Sr2Pt2Al (space group Immm) | r2SCAN meta-GGA | mean Sr Bader volume 19.5 Å3 | mean Pt Bader volume 33.1 Å3 | mean Al Bader volume 14.2 Å3
NaCuHfSe2S (space group Cmcm) | r2SCAN meta-GGA | mean Na Bader volume 10.0 Å3 | mean Cu Bader volume 12.9 Å3 | mean Hf Bader volume 12.8 Å3 | mean Se Bader volume 31.8 Å3 | mean S Bader volume 25.7 Å3
Ce2AtBr5 (space group Pm) | r2SCAN+U | mean Ce Bader volume 20.9 Å3 | mean At Bader volume 50.2 Å3 | mean Br Bader volume 35.0 Å3
HfZrTiNi3PdAs4 (space group Pm) | r2SCAN meta-GGA | mean Hf Bader volume 13.3 Å3 | mean Zr Bader volume 13.4 Å3 | mean Ti Bader volume 10.4 Å3 | mean Ni Bader volume 12.8 Å3 | mean Pd Bader volume 18.6 Å3 | mean As Bader volume 20.5 Å3
Ca3ZnAl3Ge2 (space group P-62m) | r2SCAN meta-GGA | mean Ca Bader volume 13.8 Å3 | mean Zn Bader volume 24.6 Å3 | mean Al Bader volume 18.0 Å3 | mean Ge Bader volume 33.6 Å3
YRh2Sb (space group P2_1/m) | r2SCAN meta-GGA | mean Y Bader volume 14.4 Å3 | mean Rh Bader volume 19.9 Å3 | mean Sb Bader volume 21.5 Å3
NaBiMnSe3 (space group P2_1/m) | r2SCAN+rVV10 | mean Na Bader volume 10.4 Å3 | mean Bi Bader volume 24.0 Å3 | mean Mn Bader volume 14.2 Å3 | mean Se Bader volume 36.7 Å3
C6H14Bi2I8N2O4S2 (space group P2_1) | r2SCAN+rVV10 | mean I Bader volume 51.0 Å3
ZrRh7 (space group Fm-3m) | r2SCAN meta-GGA | mean Zr Bader volume 11.3 Å3 | mean Rh Bader volume 14.9 Å3
Dy4CrGa12 (space group Im-3m) | r2SCAN meta-GGA | mean Dy Bader volume 16.8 Å3 | mean Cr Bader volume 14.2 Å3 | mean Ga Bader volume 19.6 Å3
Cs2NbSeBr5 (space group I4mm) | r2SCAN+rVV10 | mean Cs Bader volume 36.2 Å3 | mean Nb Bader volume 12.7 Å3 | mean Se Bader volume 36.4 Å3 | mean Br Bader volume 36.2 Å3
CuAgGa2Po2Se2 (space group C2) | r2SCAN+rVV10 | mean Cu Bader volume 16.9 Å3 | mean Ag Bader volume 23.9 Å3 | mean Ga Bader volume 17.9 Å3 | mean Po Bader volume 39.2 Å3 | mean Se Bader volume 30.2 Å3
Sc2Ni (space group Pnma) | r2SCAN meta-GGA | mean Sc Bader volume 13.0 Å3 | mean Ni Bader volume 30.0 Å3
K2ThCl8 (space group C2/m) | r2SCAN+rVV10 | mean K Bader volume 21.3 Å3 | mean Th Bader volume 20.1 Å3 | mean Cl Bader volume 34.2 Å3
Ca6Au2N3Cl (space group P-3m1) | r2SCAN meta-GGA | mean Ca Bader volume 13.1 Å3 | mean Au Bader volume 33.8 Å3 | mean N Bader volume 20.7 Å3 | mean Cl Bader volume 28.5 Å3
YNi2 (space group P6/mmm) | r2SCAN meta-GGA | mean Y Bader volume 15.1 Å3 | mean Ni Bader volume 18.0 Å3
Sr3Ga3Al8 (space group Immm) | r2SCAN meta-GGA | mean Sr Bader volume 18.9 Å3 | mean Ga Bader volume 25.1 Å3 | mean Al Bader volume 21.7 Å3
monoclinic dysprosium(III) oxide (space group C2/m) | r2SCAN meta-GGA | mean Dy Bader volume 13.4 Å3 | mean O Bader volume 13.8 Å3
LuMnGe2 (space group Cmmm) | r2SCAN meta-GGA | mean Lu Bader volume 14.8 Å3 | mean Mn Bader volume 12.9 Å3 | mean Ge Bader volume 21.9 Å3
ordered SBr0.5Cl0.5 (space group P1) | r2SCAN+rVV10 | mean S Bader volume 24.0 Å3 | mean Br Bader volume 36.6 Å3 | mean Cl Bader volume 32.1 Å3
Ta5Nb6Pd (space group Immm) | r2SCAN meta-GGA | mean Ta Bader volume 18.5 Å3 | mean Nb Bader volume 16.7 Å3 | mean Pd Bader volume 20.3 Å3
MgZr2C (space group R3m) | r2SCAN meta-GGA | mean Mg Bader volume 18.5 Å3 | mean Zr Bader volume 19.3 Å3 | mean C Bader volume 16.0 Å3
AuGa4Se7 (space group Pmn2_1) | r2SCAN+rVV10 | mean Au Bader volume 32.1 Å3 | mean Ga Bader volume 14.7 Å3 | mean Se Bader volume 32.0 Å3
HfPd5Zn4 (space group P4/mmm) | r2SCAN meta-GGA | mean Hf Bader volume 13.9 Å3 | mean Pd Bader volume 17.6 Å3 | mean Zn Bader volume 11.3 Å3